First-principles data

In2GaAlO6 in Cm, -2% biaxial strain in the (001) plane | PBEsol | longest distance from In to its first shell of neighbours 2.351 Å | strain normal to the (001) plane 1.875 %